First-principles data

Within HSE06 hybrid DFT, triclinic Mn3TiSb2(PO4)6 [P1] is found to have a theoretical smallest valence-to-conduction band separation at the same k-point of 2.26 eV and a theoretical Eg (with SOC) of 2.09 eV.